{"compound": "free-standing (111) slab of polar orthorhombic (Pca21) HfO2 with 5 cation layers", "system": "polar axis c, with 1 × (O²⁻ added on the positive face and O²⁻ taken off on the negative face) per 45 Å² cell", "method": "r2SCAN+rVV10", "remark": "not checked against measurements", "relative energy of the parent bulk polymorph, referenced to bulk monoclinic P21/c [meV per cation]": 44.8, "electron potential energy in vacuum outside the positive polar surface minus that outside the negative one [eV]": 0.85, "Δ(E_vac − E_VBM) relative to the bare film (bulk VBM, mean of the two faces) [eV]": -0.97}
{"compound": "an adlayer of CH3C on Ir(211)", "system": "1.09 nm² cell", "method": "rev-vdW-DF2", "electron work function at a surface coverage of 4.6 nm⁻² [eV]": 3.94, "q_Bader per adsorbate (average, 4.6 nm⁻²) [e]": -0.25, "electron work function at a surface coverage of 5.5 nm⁻² [eV]": 3.68, "q_Bader per adsorbate (average, 5.5 nm⁻²) [e]": -0.25, "electron work function at a surface coverage of 7.3 nm⁻² [eV]": 3.50, "q_Bader per adsorbate (average, 7.3 nm⁻²) [e]": -0.26}
{"compound": "MFM capacitor at V = 0 (film: Pca21 Hf0.5Zr0.5O2 (001), both electrodes: W (110))", "system": "8 cation planes thick, ordered alloy, bcc W strained to fit the film, abrupt single-domain model, polarization counted from cubic fluorite, with La in place of all the outermost cations and 1/2 O removed for each outermost cation at its top interface, at the bottom electrode", "method": "r2SCAN+rVV10", "remark": "this method missed its lab check; includes any change in the interface's bonding", "ΔφBn on switching P from pointing toward the electrode to pointing away from it [eV]": -0.44, "Φn(P away from electrode) − Φn(P toward electrode), scaled to a thick film [eV]": -0.46, "effective interfacial screening length [Å]": -0.037}
{"compound": "monoclinic ZrO2", "system": "cadmium at the zirconium position", "method": "DFT (r2SCAN)", "remark": "this charge state isn't settled", "d_min(Cd–O), q = +1 [Å]": 2.21, "off-center distance of the Cd dopant, charge state +1 [Å]": 0.26}
{"compound": "amorphous InGaZnO4 of low density (4.75 g/cm³)", "system": "O atom (bonded to 1 Ga and 2 Zn; 3.72 Å from the defect) at interstitial H (charge +1; as a hydroxyl; nearest metals Ga at 2.4 Å, Ga at 2.6 Å, Zn at 2.7 Å, Zn at 2.9 Å and In at 3.2 Å)", "method": "HSE06 on r2SCAN geometries", "remark": "such values missed their lab check; a learned potential made the glass", "C_Q(¹⁷O) [MHz]": 5.86}
{"compound": "bare Ru(0001)", "system": "reaction MoOF4 → MoF4* + O*, 1.01 nm² cell", "method": "r2SCAN+rVV10", "remark": "a structure isn't fully relaxed; an unconfirmed saddle", "qB(reacting Ru, TS) from Bader charge analysis [e]": 0.12, "qB(reacting Mo, TS) from Bader charge analysis [e]": 2.18, "qB(reacting O, TS) from Bader charge analysis [e]": -0.97}
{"compound": "Si2N2O", "space_group": "Cmc21", "system": "F on O's site next to P on Si's site, charge 0", "method": "DFT (r2SCAN)", "remark": "such values missed their lab check", "initial-state N 1s BE shift vs. pristine bulk (one atom, 1.7 Å from defect center) [eV]": 0.28, "nitrogen 1s initial-state core-level shift (CLS) in binding energy with respect to the pristine crystal, for the one atom with the lower value among 2 inequivalent types 1.8 Å from the center of the defect [eV]": 0.07, "initial-state chemical shift of the nitrogen 1s binding energy, referenced to the perfect lattice, for the atom with the higher value of 2 distinct kinds lying 1.8 Å from the centre of the defect [eV]": 0.28, "initial-state N 1s BE shift vs. pristine bulk (one atom, 3.8 Å from defect center) [eV]": 0.01, "initial-state N 1s BE shift vs. pristine bulk (one atom, 3.9 Å from defect center) [eV]": 0.03, "initial-state O 1s BE shift vs. pristine bulk (one atom, 3.9 Å from defect center) [eV]": -0.18}
{"compound": "non-crystalline In–Ga–Zn oxide with [In]:[Ga]:[Zn] = 3:1:2", "system": "O atom (bonded to 3 In and 1 Ga; 3.79 Å from the defect) at an O vacancy (charge +2; the missing O was bonded to 3 In and 1 Zn; nearest metals Zn at 1.9 Å, In at 1.9 Å, In at 2.6 Å, In at 2.9 Å and In at 3.0 Å)", "method": "DFT (r2SCAN)", "remark": "not checked against measurements; a learned potential made the glass; without the cell's charged background, about 0.2 eV higher per unit of positive charge; with the core hole its sign may differ", "initial-state O 1s core-level binding energy shift relative to the O average in the defect-free film [eV]": -0.27, "O 1s binding energy shift without final-state effects, relative to the same atom in the absence of the defect [eV]": 0.01}
{"compound": "ScF3(100) at its fivefold site", "system": "reaction Sc(Me2amd)* + 2 F* → Sc vacancy + ScF2(Me2amd)(g) (Me2amd = N,N'-dimethylacetamidinate) at a top Sc atom (originally bonded to 5 F), 1.62 nm² surface cell", "method": "RPBE//r2SCAN+rVV10", "remark": "not checked against measurements; the vacancy's form may be peculiar to r2SCAN+rVV10", "desorption energy of the volatile etch product [eV]": 4.04}
{"compound": "gaseous Ge(NH2)4", "system": "name: tetraaminogermane", "method": "ωB97M-V//ωB97X-D3(BJ)", "remark": "not checked against measurements", "IP_vert [eV]": 9.28, "adiabatic ionization energy (AIE) [eV]": 8.58}
{"compound": "gas-phase ion-pair formation e⁻ + AlMe(OSiH3) → Al(OSiH3)⁺ + CH3⁻ + e⁻", "method": "PBE0-D3(BJ)//ωB97X-D3(BJ)", "remark": "not checked against measurements", "thermochemical threshold Eth(0 K) [eV]": 10.37}
{"compound": "gaseous CoI(CO)3", "system": "name: tricarbonyliodocobalt", "method": "B2GP-PLYP-D3(BJ)//ωB97X-D3(BJ)", "remark": "not checked against measurements; spin-contaminated; probably a little low, as the bonds to iodine come out too short", "vertical electron detachment energy of the anion [eV]": 2.28}
{"compound": "an adlayer of atomic Al on Cu(111)", "system": "0.9 nm² cell", "method": "r2SCAN+rVV10//rev-vdW-DF2", "remark": "not checked against measurements; lies above a mixture of thinner and denser layers in rev-vdW-DF2", "mean formation energy per adsorbate at 4.4 per nm², against Al(s) [eV]": -0.08, "mean formation energy per adsorbate at 6.7 per nm², against Al(s) [eV]": -0.24, "mean formation energy per adsorbate at 8.9 per nm², against Al(s) [eV]": -0.27, "mean formation energy per adsorbate at 11.1 per nm², against Al(s) [eV]": -0.38}
{"compound": "Si(100)-2×1 surface saturated with H–Si–Si–NH2 dimers, all oriented the same way within a row", "system": "Si atom (in C3H9Si; bonded to 3 C, and to N of the surface) of the adsorbed product of the step N-H* + SiMe3(NMe2) → N-SiMe3* + HNMe2, θ = 0.85 nm⁻²", "method": "r2SCAN on r2SCAN+rVV10 geometries", "remark": "the product may have lower forms", "ground-state Bader charge of Si [e]": 2.88, "Bader atomic charge q(Si) in the core-hole final state, hole charge counted [e]": 2.19, "gain in QTAIM electron population of the adsorbate due to the core hole (exaggerates the charge transfer)": 0.31}
{"compound": "a-SiO2 surface, OH coverage 4.1 nm⁻²", "system": "reaction O-H* + (O)2Zr(NMe2)2* → (O)3Zr(NMe2)* + HNMe2 (later ligand exchange; following O-H* + Zr(NMe2)4 → O-Zr(NMe2)3* + HNMe2 and then O-H* + O-Zr(NMe2)3* → (O)2Zr(NMe2)2* + HNMe2; the grafted Zr is bonded to two O of the surface), 1.45 nm² surface cell", "method": "rev-vdW-DF2//r2SCAN+rVV10", "remark": "r2SCAN+rVV10 missed its lab check on barriers; may be largely strain; no saddle was found; one patch of a glass that a learned potential made", "maximum uphill energy along the full pathway through desorption, from any state to any later one [eV]": 0.96}
{"compound": "aqueous conversion of [BaCl(H2O)7]⁺ (distorted dodecahedral, singlet) to [BaCl(H2O)6]⁺ (pentagonal bipyramidal, singlet)", "system": "reaction balanced with liquid water", "method": "PBE0-D3(BJ)/SMD//B3LYP-D4 with no outer waters", "remark": "not checked against measurements", "standard Gibbs free energy change at 25 °C [kJ mol⁻¹]": 2.6}
{"compound": "non-crystalline In–Ga–Zn oxide with [In]:[Ga]:[Zn] = 4:1:1", "system": "In atom (neighbours O at 2.05, 2.07, 2.12 and 2.26 Å; nearest metal Ga at 3.07 Å; 2.07 Å from the defect) at an O vacancy (charge +1; the missing O was bonded to 4 In; nearest metals In at 1.8 Å, In at 2.1 Å, In at 2.2 Å, In at 2.6 Å and In at 3.6 Å)", "method": "HSE06 on r2SCAN geometries", "remark": "not checked against measurements; a learned potential made the glass; this method's Ga and In couplings were 30 to 70% too small in two measured radicals; the isotropic part lacks core polarization; this form is never the stable one in HSE06", "¹¹⁵In Fermi contact hyperfine coupling [MHz]": 663, "¹¹⁵In HFCC (smallest-magnitude principal component) [MHz]": 623, "¹¹⁵In hyperfine interaction along the principal axis of second-strongest coupling [MHz]": 625, "largest-magnitude principal value of the ¹¹⁵In hyperfine tensor [MHz]": 743}
{"compound": "the reaction CH3CH2OH* + Cl* → CH3CH2O* + HCl* on Rh(111)", "method": "RPBE//rev-vdW-DF2", "remark": "a lower path, on which other bonds change too, may exist", "barrier height from the separately adsorbed reactants [eV]": 1.55}
{"compound": "1L-MoS2 after S → 2 O exchange at 11.5 S sites per nm²", "system": "reaction S(surface) + O2(g) → 2 O(surface) + 1/2 S2(g), 1.40 nm² surface cell", "method": "RPBE//r2SCAN+rVV10", "remark": "not checked against measurements; a rebuilt layer, which a real surface needn't reach", "mean differential reaction energy over the range from zero to this coverage [eV]": -1.85}
{"compound": "P42/nmc-phase Hf0.5Zr0.5O2 whose cation sites are 3.12% Sr and whose O sites are 1.56% vacant, the vacancies compensating the dopant", "system": "on a (111) polar-phase template at -3% epitaxial strain, in its own energetically favored orientation, one Zr16Hf15SrO63 quasirandom configuration", "method": "r2SCAN+rVV10", "remark": "the tetragonal cell is distorted, and is tetragonal only on average", "crystal volume per cation-sublattice site [Å^3]": 34.07, "mean in-plane stress (tensile positive) [GPa]": -1.7}
{"compound": "2×1-reconstructed silicon (001) surface passivated with hydrogen", "system": "reaction SiH3CH3(g) + H* → SiH2CH3* + H2(g) (exchange with a surface group; the two bonds swap partners) at a surface Ge atom next to Si, 2.36 nm² supercell", "method": "transition-state theory on HSE06-D3(BJ)//r2SCAN+rVV10 with a ωB97M-V cluster correction", "remark": "not checked against measurements", "base-10 logarithm of the forward reaction rate constant (s⁻¹) from the adsorbed complex at 800 °C": 2.4}
{"compound": "amorphous Al2O3 with 7.2×10¹⁴ OH/cm²", "system": "reaction O-H* + Ru(EtCp)2 → O-Ru(EtCp)* + EtCpH (Ru(EtCp)2 = bis(ethylcyclopentadienyl)ruthenium), 1.11 nm² supercell", "method": "r2SCAN+rVV10", "remark": "one patch of a glass that a learned potential made; the slab has a lower form", "zero-point energy correction to the transition-state energy relative to the separated reactants [eV]": 0.01}
{"compound": "the aqueous oxidation of the Si-Ge bond of Si(GeH3)3-GeH3 (a cluster model of SiGe) by HO2⁻", "system": "3 further explicit waters, etchant at 1 mol/L, multistep oxidation", "method": "LC-ωPBE-D3(BJ)/SMD//B3LYP-D4", "remark": "this method missed its lab check; the change with temperature is unreliable; ωB97M-V's barriers for Ge and SiGe are far above those from measured etch rates", "base-10 logarithm of the per-bond Eyring rate in s⁻¹ at 80 °C and an etchant concentration of 1 mol L⁻¹": -3.7}
{"compound": "the gas-phase reaction TiCpBr3 → TiCpBr2 + Br", "method": "a collision-limit estimate on PBE0-D3(BJ)", "remark": "not checked against measurements", "log10(k∞,max/s⁻¹) at 200 °C": -14.0, "log10(k∞,max/s⁻¹) at 300 °C": -8.7, "log10(k∞,max/s⁻¹) at 400 °C": -4.9}